Computed values

According to r²SCAN, Mn3Si2Se6 (P-31c, trigonal) has a nearest neighbours (Si–Se) of 2.28 Å and a nearest neighbours (Mn–Se) of 2.70 Å.